DFT results

According to DFT (PBEsol), a chromium-for-aluminum substitution in alpha-alumina (space group R-3c) (charge -1, 4 unpaired electrons) has a shortest Cr–O distance around Cr (×2) of 1.96 Å, a Cr–O distance (3rd nearest O atom) of 2.06 Å, a 4th shortest Cr–O interatomic distance of 2.08 Å, a 5th shortest Cr–O interatomic distance of 2.09 Å and a 6th shortest Cr–O interatomic distance of 2.24 Å.